Compound  Symmetry  Method  Electronic density of states near the Fermi level (within about 0.4 eV) [states/eV per atom]
Mo₂W₃Ta₂  C2/m  MVS  0.513